r2SCAN+rVV10 with HSE06 band edges gives Ag on W's site in 2H-WSe2 (P63/mmc) (in the growth that favours it most) (remark: further charges may be stable) a formation energy with Fermi level in mid gap of 3.69 eV.

r2SCAN with HSE06 band edges predicts that As on the Cu site in aktashite (Cu6Hg3As4S12) (Wyckoff site 9b, x = 0.03, y = 0.6, z = 0, growth conditions minimizing the defect formation energy) (remark: further charges may be stable) has a formation energy with Fermi level at valence band top (charge +2) of 1.11 eV, a formation energy with Fermi level at valence band top (charge +1) of 1.42 eV and a formation energy with Fermi level at valence band top (charge 0) of 1.80 eV.

r2SCAN gives a neutral missing O atom in bismuth copper selenium oxide (BiCuOSe) (P4/nmm, #129) (μ_O at the O-rich limit) a unrelaxed formation energy of 3.68 eV and a change of net moment of 0.0 μB.

HSE06 predicts that Na2S2O6·2H2O (0 1 1) (Pnma, #62) (top layer H, then O, from the bulk band edges) has an ionization potential of 8.06 eV.

r2SCAN predicts that a self-trapped electron in BiSnSbO6 (P312, #149) has a trapping energy of 0.05 eV, a level below conduction band of 1.27 eV, a distortion energy of 1.22 eV and a hopping barrier of 0.05 eV.

r2SCAN gives LaPdIn4 (1 0 0) (Cmcm, #63) (top layer LaPdIn4, then LaPdIn4) a surface energy of 0.85 J/m².

r2SCAN with HSE06 band edges predicts that ZnAlAsSe (R3m, #160) has a p type limit above valence band of 0.35 eV and a n type limit below conduction band of 0.47 eV.

r2SCAN with HSE06 band edges predicts that H at an interstitial site in calcium selenate (CaSeO4) (I4_1/a, #88) (Δμ from equilibrium with the host's decomposition products) has a formation energy with Fermi level at valence band top (charge +1) of -1.45 eV, a formation energy with Fermi level at valence band top (charge 0) of 1.79 eV and a formation energy with Fermi level at valence band top (charge -1) of 5.19 eV.